Simulation summary

According to r2SCAN+rVV10, a free-standing (100) film of 8 cation layers cut from tetragonal (P42/nmc) HfO2 (indexed on a 3.6 × 3.6 × 5.2 Å cell, with 3 HCl taken up on each face per 37 Å² cell) (remark: not checked against measurements) has an ECoN in cation layer 1 from the surface (mean of both sides) of 6.4, an ECoN in cation layer 2 from the surface (mean of both sides) of 7.1, an ECoN in cation layer 3 from the surface (mean of both sides) of 6.8 and an ECoN in cation layer 4 from the surface (mean of both sides) of 6.8.
At the r2SCAN+rVV10 level, a free-standing (011) film of 8 cation layers cut from polar orthorhombic (Pca21) ZrO2 (polar axis c, 1×2 cell, with 3 × (OH⁻ added on the positive face and H⁺ added on the negative face) per 76 Å² cell) (remark: not checked against measurements; it may have no barrier to the lower form; only metastable) shows an effective coordination number in cation layer 1, counted from the positively polarized surface of 5.4, an effective coordination number in cation layer 2, counted from the positively polarized surface of 6.8, an effective coordination number in cation layer 3, counted from the positively polarized surface of 6.7, an effective coordination number in cation layer 4, counted from the positively polarized surface of 6.9, an effective coordination number in cation layer 5, counted from the positively polarized surface of 6.9 and an effective coordination number in cation layer 6, counted from the positively polarized surface of 6.6.
According to r2SCAN+rVV10, a free-standing (111) film of 2 cation layers cut from monoclinic (P21/c) Hf0.5Zr0.5O2 (Hf and Zr in alternate planes, in-plane lattice relaxed, with areas as cut, bare) (remark: not checked against measurements; the film left that phase as it relaxed, and what it became depends on the search) has an ECoN in cation layer 1 from the surface (mean of both sides) of 6.9.
According to r2SCAN+rVV10, an unsupported monoclinic θ-Al$_{2}$O$_{3}$(100) film (C2/m, 4 cation layers) (11.8 x 2.9 x 5.6 Å reference cell for hkl, uncovered surfaces) (remark: not checked against measurements) has an ECoN in cation layer 1 from the surface (mean of both sides) of 4.5 and an ECoN in cation layer 2 from the surface (mean of both sides) of 4.9.
According to r2SCAN+rVV10, a freestanding corundum-type Ga$_{2}$O$_{3}$ (α phase, R-3c) nanosheet with (0001) faces and a thickness of 4 cation layers (5.0 x 5.0 x 13.4 Å reference cell for hkl, uncovered surfaces) (remark: not checked against measurements) has an ECoN in cation layer 1 from the surface (mean of both sides) of 4.3 and an ECoN in cation layer 2 from the surface (mean of both sides) of 5.9.